Calculated properties

OsW3Hf2 [R-3m]
functional: DFT-r2SCAN
average volume per atom: 18 Å³ per atom